beta-Ga2O3 in C2/m, Ti on Ga's site, on the 4i site with 6 O neighbours at a mean 2.00 Å
functional: DD-RSH-CAM
remark: this method missed its lab check on levels
zero-phonon line energy E_ZPL for capture of a hole by the defect with charge 0: 4.26 eV
E_rel (h⁺ capture at q = 0): 1.15 eV
average phonon energy for hole capture in charge state 0: 78 meV
lower-bound estimate of the Huang–Rhys parameter S for hole trapping in charge state 0: 14.8
classical barrier ΔEb for non-radiative hole capture in the 0 charge state: 2.10 eV
free-to-bound emission peak (radiative hole capture, initial q = 0): 3.11 eV